At the RPBE-D3//r2SCAN+rVV10 level, P(NMe2)3 adsorbed on α-cristobalite SiO2(101) with 4.9 single silanols per nm² (coverage 0.61 per nm², intact) (remark: the same calculation in r2SCAN+rVV10 missed its lab check) shows an adsorption energy (negative if bound) of -0.93 eV.
At the r2SCAN+rVV10 level, HfI₄ adsorbed on H-terminated Si(100)-(2×1) with one H per dimer atom (adsorbed without dissociation, 0.85/nm²) (remark: not checked against measurements) shows an adsorption energy (negative if bound) of -0.46 eV.
According to RPBE-D3//r2SCAN+rVV10, ZrCl₄/m-HfO₂(1̄11) (clean surface) (adsorbed without dissociation, 0.76/nm²) (remark: not checked against measurements; partly dissociated, with a bond stretched by over 18%) has an adsorption energy (negative if bound) of -2.52 eV.
According to rev-vdW-DF2//r2SCAN+rVV10, SiH₃(NiPr₂) adsorbed on the clean α-Al₂O₃(0001) surface (adsorbed without dissociation, 0.73/nm²) (remark: not checked against measurements; at best metastable, as a reacted form is lower in r2SCAN+rVV10) has an adsorption energy (negative if bound) of -1.72 eV.